{"compound": "ordered Ba0.5Sr0.5O2", "space_group": "C2/m, #12", "system": "(010) facet, top layer BaSrO4, then BaSrO4", "method": "r²SCAN", "filled surface states above valence top [eV]": 0.29, "tensile surface stress averaged over directions [N/m]": 1.4}
{"compound": "aragonite-type PrBO3", "system": "Pr self-interstitial", "method": "r2SCAN with HSE06 band edges", "unpaired electrons outside 4f shells (charge -3)": 0.00}
{"compound": "BeZnGe2As4", "space_group": "I-4", "system": "self-trapped electron", "method": "r²SCAN", "remark": "no self-trapped carrier was found", "trapping energy [eV]": 0.00}
{"compound": "orthorhombic CaZrO3", "space_group": "Pnma", "system": "Cl on O's site, site 4c at 0.46 0.25 0.61", "method": "r2SCAN with HSE06 band edges", "remark": "further charges may be stable", "transition level above valence band (+1/0) [eV]": 5.41, "transition level below conduction band (+1/0) [eV]": 0.24}